Calculated properties

orthorhombic W2C(010)/rhombohedral InGaZnO4(11-20) junction; r2SCAN+rVV10 (remark: this method failed a lab check: work of separation); work of interfacial separation: 2.74 J m-2
film of Hf0.9Ca0.1O1.9 on InAlAs2; r2SCAN with hybrid band edges (remark: a learned potential made the glass; this method failed its lab check); electron injection barrier: 2.004 eV; hole injection barrier: 2.871 eV
orthorhombic GdScO3(100)/orthorhombic CaSnO3(100) junction; r2SCAN+rVV10; work of interfacial separation: 3.33 J m-2; shortest film–substrate distance: 2.07 angstrom; interfacial dipole shift: -0.48 eV
largely disordered AuCa electrode on HfO2; r2SCAN (remark: a learned potential made the glass; this method failed its lab check); effective metal work function: 3.283 eV
orthorhombic Ni2Si(001) on a rhombohedral BaSnF6(01-12) substrate; r2SCAN+rVV10 with HSE06 band edges (remark: this method failed a lab check: a barrier's change between two metals on one substrate); electron Schottky barrier: 1.08 eV; hole Schottky barrier: 6.67 eV
Tm–GaSb(110) interface; r2SCAN with HSE06 band edges (remark: this method failed a lab check: a barrier's change between two contacts on one III–V crystal; this method failed a lab check: a barrier's change between two nitrides or other such compounds on Si or Ge; 4f levels left out); electron Schottky barrier: 0.20 eV; hole Schottky barrier: 0.33 eV
P6322 BaAl2O4(0001) on R-3m Bi2Te3(0001); r2SCAN+rVV10; work of interfacial separation: 0.38 J m-2; shortest film–substrate distance: 3.01 angstrom; interfacial dipole shift: 0.33 eV
monoclinic La2Si2O7(011) on top of cubic MgS(100); r2SCAN+rVV10 with HSE06 band edges; hole barrier from the film into the substrate: -1.12 eV; electron barrier from the substrate into the film: 2.00 eV
NbAu2 on 6H-SiC(0001); r2SCAN with HSE06 band edges (remark: this method failed its lab check); electron Schottky barrier: 1.22 eV; hole Schottky barrier: 1.69 eV
film of AlN on InGaAs2; r2SCAN with hybrid band edges (remark: a learned potential made the glass; this method failed its lab check); electron injection barrier: 1.973 eV; hole injection barrier: 1.145 eV
orthorhombic IrGe(001)/orthorhombic Ge2ON2(110) junction; r2SCAN+rVV10 (remark: this method failed a lab check: work of separation); work of interfacial separation: 2.25 J m-2
tetragonal ZnSnSb2(110) on top of tetragonal CdZnTe2(100) [zincblende (110)]; HSE06 (remark: not checked against measurements); hole barrier from the film into the substrate: 0.79 eV; electron barrier from the substrate into the film: -0.38 eV